Q: What does PET-OMAD-S (machine-learned potential) give for a (010) slab of As2Ga3In2N3 (Cm, monoclinic) (7.2-Å-thick slab)?
A: The surface energy γ is 0.67 J/m².

Task: estimate the DFT (r2SCAN) result for substitutional Pb on the Zr site (Pb(Zr)) in N3Ti2Zr (P-3m1, trigonal) (substituted fraction x = 1/8).
Answer: density of states within about 0.4 eV of the Fermi energy 0.385 states/eV per atom